formula, space group, case, method, result, experimental value
rutile O2Ta, P42/mnm, -, DFT-PBEsol, a 4.955 Å; length of lattice vector c 2.854 Å; ρ_calc 10.09 g/cm3; mean NN distance 2.008 Å; d_min(Ta–first shell) 2.008 Å; first-shell Ta bond distance (max.) 2.067 Å, "a = 4.709, c = 3.065 Å (tetragonal), density = 10 g/cm³ (tetragonal, 298 K)"
orthorhombic Ge4HfTaZr2, Pmmm, ε_biax = -0.5% in the (010) plane, DFT-PBE, a 3.876 Å; cell parameter along the b axis 4.994 Å; length of lattice vector c 7.643 Å; ρ_calc 9.343 g/cm3; mean NN distance 2.713 Å; d_min(Zr–first shell) 2.715 Å, -
orthorhombic O10SbTa3, Pmm2, -, DFT-PBEsol, a 3.853 Å; cell parameter along the b axis 3.853 Å; length of lattice vector c 13.03 Å; ρ_calc 7.080 g/cm3; mean NN distance 1.933 Å, -
orthorhombic MgO4Zn3, Amm2, [010] axis strained uniaxially by -3%, DFT-PBE, a 3.336 Å; cell parameter along the b axis 7.690 Å; length of lattice vector c 7.941 Å; ρ_calc 4.636 g/cm3; mean NN distance 1.965 Å; d_min(Zn–first shell) 1.964 Å, -
trigonal MoReS3Se, P3m1, ε_biax = +3% in the (0001) plane, PBE+D3(BJ), a 3.229 Å; length of lattice vector c 12.06 Å; ρ_calc 6.976 g/cm3; mean NN distance 2.427 Å; d_min(S–first shell) 2.371 Å; first-shell S bond distance (max.) 2.421 Å, -
monoclinic CoF6O3V2, C2, -, PBE+U, a 23.30 Å; cell parameter along the b axis 5.286 Å; length of lattice vector c 5.388 Å; interaxial angle β in the conventional cell 101.9 degrees, -
NiCO3, R-3c, -, DFT-PBEsol, a 4.575 Å; length of lattice vector c 14.48 Å; ρ_calc 4.508 g/cm3; mean NN distance 1.444 Å, "a = 4.608, c = 14.805 Å (calcite type), density = 4.387 g/cm³ (rhombohedral, 299 K, X-ray cell volume)"
rhombohedral Al4AuPd, R-3m, under 7.5 GPa pressure, DFT-PBE, a 4.156 Å; length of lattice vector c 20.50 Å; ρ_calc 6.685 g/cm3; mean NN distance 2.518 Å, -